First-principles data

Crystal	Space group	Method	Hill-averaged shear modulus G_H [GPa]	Modulus of elasticity (Hill average) [GPa]	Second-order elastic constant C11 [GPa]	Second-order elastic constant C12 [GPa]	Second-order elastic constant C13 [GPa]	Second-order elastic constant C33 [GPa]
wurtzite BeSe	P63mc	PET-MAD-S 1.6 (machine-learned potential)	53.01	129.3	155.1	45.58	28.83	174.9